First-principles data

Q: What does DFT-r2SCAN give for Pt on Ca's site in CaF2 in Fm-3m (remark: this charge state isn't settled)?
A: The nearest-neighbour Pt–F distance, charge state +3 is 1.97 Å, the off-centre displacement of the Pt atom at charge +3 is 0.00 Å, the nearest-neighbour Pt–F distance, charge state +2 is 1.97 Å, the off-centre displacement of the Pt atom at charge +2 is 0.00 Å, the nearest-neighbour Pt–F distance, charge state +1 is 2.01 Å and the off-centre displacement of the Pt atom at charge +1 is 0.00 Å.